Computed values

crystal; system; functional; bond order (Wiberg) of the Si–Sb linkage to the departing fragment; central Si atomic charge (IAO) [e]; intrinsic atomic orbital (IAO) charge of the departing antimony [e]
first intermediate in the aqueous cleavage of the Si-Sb bond of SiF3-SbH2 (a cluster model of antimony-doped silicon) by HF2⁻; "3 further explicit waters, etchant at 1 mol/L, associative path; at this point: adduct"; ωB97M-V/SMD//B3LYP-D4; 0.91; 1.67; 0.09